DFT results

r2SCAN+rVV10 gives Bi2Ba5P (space group C2/c, monoclinic) a saturation magnetization of 0.033 T.
r2SCAN+U gives KCeTiO4 (space group P4/nmm) a hole effective density of states (Nv) at room temperature of 1.4e+20 cm^-3, an energy offset ΔE to the next same-spin valence band of 0.04 eV and a separation of the valence-band edges of the two spin channels of 2.86 eV.
r²SCAN gives Zr4Si3Sb5 (space group P-4m2, tetragonal) an interband ε2 at 0.5 eV of 19, an interband ε2 at 0.75 eV of 18, an interband ε2 at 1 eV of 16, an interband ε2 at 1.25 eV of 15, an interband ε2 at 1.5 eV of 15 and an interband ε2 at 2 eV of 21.
r2SCAN shifted to the HSE06 gap gives TaMg2Ac3O9 (space group P-3m1, trigonal) a refractive index for 589 nm light polarised normal to the c axis of 2.08 and a refractive index along the c axis at 589 nm of 2.10.
r²SCAN gives La2MgSi3 (space group Fmmm) a principal EFG component Vzz at the Mg site of 0.76 ×10²¹ V/m², a η of the EFG at Mg of 0.32, a Mg NQCC (absolute value) of 3.64 MHz and a maximum magnesium nuclear quadrupole resonance (NQR) frequency of 1.07 MHz.
r2SCAN+SOC predicts that Hg2CdTe3 (space group Cc) has a r2SCAN+SOC band gap of 0.00 eV.
r²SCAN gives CoZr3Si3 (space group C2/m, monoclinic) a principal EFG component Vzz at the Co site of 4.98 ×10²¹ V/m², a η of the EFG at Co of 0.32, a Co NQCC (absolute value) of 50.6 MHz and a maximum cobalt nuclear quadrupole resonance (NQR) frequency of 10.7 MHz.
r²SCAN gives Rh5Sr6O15 (space group R32, rhombohedral) a hole effective mass mh* in the (001) plane of 9.8 m_0 and a c-axis hole mass mh,c of 4.5 m_0.
r²SCAN predicts that IrPSe (space group P213, cubic) has a Pugh ratio (K/G) of 1.50, a vl of 5.91 km/s, a transverse speed of sound of 3.51 km/s, a Debye velocity of 3.89 km/s, a Debye temp. of 454 K and a minimum lattice contribution to the thermal conductivity of 1.1 W m-1 K-1.
r2SCAN+U gives Ni3La4O10 (space group I4/mmm, tetragonal) an unscreened plasma frequency of 2.30 eV, an RMS Fermi velocity of 4.89 ×10⁵ m/s, a ρλ of 52.5 ×10⁻¹⁶ Ω m², a lowest plasma frequency ωp of 0.41 eV, a maximum plasma energy ħω_p of 2.81 eV and a best-axis ρλ of 36.1 ×10⁻¹⁶ Ω m².
r²SCAN predicts that Sc3Pd2Zn3 (space group P-62m) has a volume per atom of 18.0 Å³ per atom.
r²SCAN gives NiY2As (space group Amm2, orthorhombic) an interband ε2 at 0.5 eV of 17, an interband ε2 at 0.75 eV of 17, an interband ε2 at 1 eV of 18, an interband ε2 at 1.25 eV of 13, an interband ε2 at 1.5 eV of 21 and an interband ε2 at 2 eV of 15.